Computed values

Task: estimate the rev-vdW-DF2 result for a neutral native Ba interstitial in tetragonal BaPt2Ga2 (I4/mmm, tetragonal) (25-atom supercell, referenced to the pure elements) (remark: doubtful: it includes the strain energy of another functional's geometry).
Answer: formation energy 2.96 eV

Q: What does HSE06 give for a neutral H interstitial in La4As2SbBi (P2/m) (32-atom cell, from the pure elements) (remark: doubtful: it includes the strain energy of another functional's geometry)?
A: The formation energy is 0.70 eV.